Calculated properties

Formula	Symmetry	Case	Method	Result
C	Fd-3m, no. 227	complex of a substitutional germanium dopant and a substitutional nitrogen dopant (Ge<sub>C</sub>–N<sub>C</sub>), charge state 0, total spin 1/2, point group approx. Cs	DD-PBE0 on HSE06 geometries	net unpaired spin on all carbon atoms combined 0.81 electrons; net unpaired spin on all germanium atoms combined 0.00 electrons; net unpaired spin on all nitrogen atoms combined 0.19 electrons
4H-SiC	P63mc	Mg on Si's site next to Si on C's site, 4H polytype, charge -1, spin 1/2, on the quasi-cubic site of C and the quasi-cubic site of Si, about C3v symmetry	DD-PBE0 on HSE06 geometries	net unpaired spin on all carbon atoms combined 0.33 electrons; net unpaired spin on all magnesium atoms combined 0.08 electrons; net unpaired spin on all silicon atoms combined 0.59 electrons